r2SCAN+rVV10 gives H2 adsorbed on a full inhibitor layer of 3-hexyne (bound by hexyne → C6H9* + ½ H2; 3.0 per nm²) on clean Pt(111) surface (1.67 nm² cell) a min. d(H···H) between adsorbate and surface of 2.50 angstrom and an adsorbate net charge from Bader analysis of 0.00 e.
r2SCAN+rVV10 gives H2 adsorbed on methylated amorphous SiO2 (a model of SiOCH), with 2.8 Si-CH3 and 1.4 OH per nm², carrying the product of O-H* + Mo(cht)(CO)3 → O-Mo(CO)3(cht·H)* (1.45 nm² cell) (remark: one patch of a glass that a learned potential made; the precursor's own reaction is doubtful; the slab may have a lower form) a min. d(H···H) between adsorbate and surface of 2.37 angstrom and an adsorbate net charge from Bader analysis of 0.00 e.